Calculated properties

TaCoNiAl [R-3m, no. 166], superlattice period 2 + 2 by PBEsol+SOC => density of states N(E) averaged over approximately EF ± 0.4 eV 0.756 states/eV per atom, maximum local spin moment 0.503 Bohr magnetons, magnitude of the largest atomic orbital magnetic moment 0.028 Bohr magnetons
HfFeAg4 [F-43m] by HISS => density of states N(E) averaged over approximately EF ± 0.4 eV 0.587 states/eV per atom, near-EF spin polarization -27.04 %, maximum local spin moment 3.359 Bohr magnetons
HfTiI5Br [Cm, no. 8], superlattice period 1 + 1 by LDA => density of states N(E) averaged over approximately EF ± 0.4 eV 0.540 states/eV per atom
NdCd [Pm-3m] by LDA => density of states N(E) averaged over approximately EF ± 0.4 eV 2.670 states/eV per atom, near-EF spin polarization 75.63 %, maximum local spin moment 3.854 Bohr magnetons